Calculated properties

formula; symmetry; system; method; remark; ordering energy ΔE_ord (CE of a machine-learned interatomic potential, with scaling to DFT) [meV/atom]
B₂TiW; Amm2; pair: Ti W; PET-MAD, in a cluster expansion on structures that the potential relaxed and DFT didn't; not scaled to DFT; 31
Ga₂SnTe; I4̄2d; pair: Sn Te; PET-MAD, in a cluster expansion on structures that the potential relaxed and DFT didn't; not scaled to DFT; 46